Calculated properties

crystal  symmetry  functional  result
orthorhombic BaBiCuSe3  Pnma  HSE  calculated least direct gap 1.48 eV; calculated band gap with spin-orbit coupling 0.92 eV
monoclinic Li3Nb3MoRu4Ge4  Cm  HSE  calculated least direct gap 0.73 eV; density 8.39 g/cm³; energy above competing phases -8 meV/atom